When C₁₆H₁₂FeO₂Se in No. 2 is calculated with r2SCAN+rVV10 shifted to the HSE06 gap, the calculated onset above band gap is 0.03 eV, the onset of direct absorption at 10 per μm is 3.84 eV, the direct absorption at 589 nm is 0.00 per μm and the efficiency of an ideal solar cell 0.5 μm thick by direct absorption is 6.2 %.